Simulation summary

BaSrCa2O4 (space group P4/mmm, no. 123) was studied in DD-PBE0, where its calculated VBM–CBM gap equals 4.81 eV.
Within MACE-MPA-0 (machine-learned potential), Ba3SrPt4Ni4 (space group Pmm2, no. 25) is found to have a polycrystalline transverse sound velocity of 1.691 km/s and an elastic-constant Debye temperature TD of 207.8 K.
Na2GeTeO6 (space group R-3, no. 148) was studied in HSE06, where its E_form equals -1.41 eV per atom.
Al5P3Sb2 (space group I-4m2, no. 119) was studied in r2SCAN, where its harmonic mean of the directional hole effective masses equals 0.283 mₑ, its VRH shear modulus G equals 42.38 GPa, its E_Hill equals 106.8 GPa, its single-crystal elastic constant C11 equals 140.2 GPa and its single-crystal elastic constant C12 equals 28.80 GPa.